Formula, System, Theory, Remark, Result
α-cristobalite SiO2(101) surface with a single-silanol density of 4.9 nm⁻², "reaction O-Si(nPr)Cl2* + H2O → O-Si(nPr)Cl(OH)* + HCl (co-reactant's ligand exchange; following O-H* + Si(nPr)Cl3 → O-Si(nPr)Cl2* + HCl; the grafted Si is bonded to one O of the surface), surface supercell of 1.63 nm²", r2SCAN+rVV10, this method missed its lab check on barriers, "barrier height referenced to the adsorbed state 0.65 eV; energy of the transition state above the separated reactants 0.04 eV; reverse barrier from the adsorbed products 0.85 eV; E_a,overall incl. desorption (largest energy increase from any state to a later one) 0.65 eV"
Si(110) surface with each topmost Si atom bonded to one H atom, "etch step (*Si)(*SiH)SiF2 + HF(g) → (*SiH)SiF3 + *SiH (HF breaking the Si-Si back bond; once the site has reacted with 1 HF), in-plane cell area of 1.25 nm²", HSE06-D3(BJ)//r2SCAN+rVV10 with a CCSD(T) cluster correction, r2SCAN+rVV10 missed its lab check on barriers; a higher saddle may lie on the way, E_act (adsorbed reactants → TS) 1.56 eV; ΔE_TS vs. isolated reactants 1.33 eV; E_a (reverse) 3.36 eV